1. Sr3(BO3)As (space group P63/mmc): r²SCAN mass density 4.20 g/cc, energy above the convex hull of competing phases -52 meV atom⁻¹, cohesive energy E_c 5.46 eV per atom
2. Pd11Ag24I (space group Cm, No. 8): r²SCAN ΔH_f -0.03 eV per atom
3. LaY5NiCuGe4 (space group P2/c): r²SCAN (remark: the magnetic order is undecided) net spin moment 0.09 Bohr magnetons per atom
4. BeHgGe2As4 (space group I-4, No. 82), H interstitial defect: r2SCAN+rVV10, against HSE06's band edges defect donor level below the conduction band edge 0.24 eV, acceptor ionisation energy (E_A − E_V) 0.65 eV, deepest defect transition level, from the nearer of the VBM and CBM 0.24 eV, formation energy of H_i⁺ at the VBM 1.25 eV
5. Pt4Zn11Al (space group C2/m, No. 12): r²SCAN ΔH_f -0.47 eV per atom
6. Gd2V2O2Se3 (space group P63/mmc): r²SCAN computed band gap 1.31 eV
7. Mg7MnScGa8Al7O32 (space group P1, No. 1): r²SCAN (remark: the magnetic order is undecided) maximum local magnetic moment 3.94 μB
8. KGa2W6N9 (space group P-6, No. 174): r²SCAN net spin moment 0.00 Bohr magnetons per atom